Simulation summary

ordered Ge<sub>0.75</sub>Si<sub>0.25</sub> (No. 156), +2.4% biaxial (0001) strain at constant perpendicular cell length by PBE0 -> computed E<sub>gap</sub> 0.00 eV
ZrSnS2Se2 (Cm), -1.2% biaxial strain in the (100) plane by LDA -> computed E<sub>gap</sub> 0.00 eV
IrV<sub>2</sub>NbO<sub>8</sub> (No. 12) by PET-OMat-S (machine-learned potential) -> modulus of rigidity (Hill average) 95.78 GPa, Hill-averaged Young's modulus 249.7 GPa
CoMnCSe (Pmn21) by MACE-MPA-0 (machine-learned potential) (remark: without LO-TO splitting) -> highest phonon wavenumber at q = 0 (without LO–TO splitting) 458 cm-1
CoCuAl (Imma) by EAM (force field) (remark: without LO-TO splitting) -> highest phonon wavenumber at q = 0 (without LO–TO splitting) 371 cm-1
LuFe<sub>2</sub>O<sub>4</sub> (No. 12) by HSE06 -> largest atomic spin magnetic moment 3.906 μB
beta-Fe2PO5 (I41/amd) by PBEsol -> net spin moment 0.00 μ_B/atom
ordered Mg<sub>0.5</sub>Zn<sub>0.5</sub>O (No. 166) by LDA (remark: doubtful: it includes the strain energy of another functional's geometry) -> E<sub>form</sub> -2.32 eV atom⁻¹
HfGe2Si3N8 (Cm), +2.4% uniaxial strain along [001], other dimensions held by PBEsol -> electron effective mass 0.33 mₑ
Cd<sub>5</sub>HgTe<sub>6</sub> (No. 12), external pressure of 4 GPa by PBE -> a-axis lattice constant 22.04 Å, cell length b 4.209 Å, unit-cell parameter c 7.388 Å, volumetric mass density 7.798 g/cm^3, avg. NN distance r<sub>NN</sub> 2.893 Å, shortest Te–neighbor distance in the first coordination shell 2.784 Å
Ge6SSe2Te3 (C2/m) by PBE (remark: doubtful: it includes the strain energy of another functional's geometry) -> E<sub>form</sub> -0.12 eV atom⁻¹
ScHf<sub>4</sub>N<sub>5</sub> (No. 87), [110] axis strained uniaxially by -1% by PBEsol -> mean atomic volume 11.2 A^3/atom